crystal, space group, functional, remark, formation energy [eV per atom]
Ge2ScGaTe5, P3m1, rev-vdW-DF2, -, -0.42
MnCo₃, P-6m2, SevenNet-0 (machine-learned potential), -, 0.03
NbWTe₄, P-6m2, optB88-vdW, doubtful: it includes the strain energy of another functional's geometry, -0.22
GeSi₄C₅, I-4, DFT (LDA), -, -0.13